Computed values

DFT (PBE) run on MnCoSb4 in P2/m finished: length of lattice vector a = 5.734 angstrom, unit cell dimension b = 3.397 angstrom, c-axis lattice parameter = 6.564 angstrom, ρ = 7.804 g/cm^3, mean nearest-neighbour distance = 2.571 angstrom, conventional unit-cell parameter β = 90.03 degrees
r²SCAN+rVV10 run on W2SSeTe2 in P3m1, Bi_{Te} center (site 2 of 2), 1-in-8 replacement finished: length of lattice vector a = 3.357 angstrom, c-axis lattice parameter = 13.72 angstrom, average nearest-neighbor distance at the 3-coordinate dopant site = 2.872 angstrom, ΔV/V (per-atom volumes) = -0.206 %
DFT (r2SCAN) run on ordered CdS0.2Te0.8 in Cm finished: length of lattice vector a = 7.871 angstrom, unit cell dimension b = 4.544 angstrom, c-axis lattice parameter = 18.74 angstrom
DFT (PBEsol) run on In2Ga3AlSb6 in Pmm2 finished: length of lattice vector a = 4.420 angstrom, unit cell dimension b = 13.29 angstrom, c-axis lattice parameter = 6.268 angstrom